| formula | case | method | remark | isotropic hyperfine constant a(²⁹Si) [MHz] | axial spin-dipolar term b of the ²⁹Si A-tensor (A∥ = a_iso + 2b) [MHz] |
|---|---|---|---|---|---|
| diamond cubic silicon | N_Si–Sn_Si complex, charge 0, spin 1/2, about C3v symmetry, nucleus: Si with 3 Si at 2.33 to 2.34 Å and 1 Sn at 2.54 Å, 2.54 Å from the atom with the most spin, mean of 3 alike | PBEsol on HSE06 geometries | the isotropic part lacks core polarization | -1.15 | -2.70 |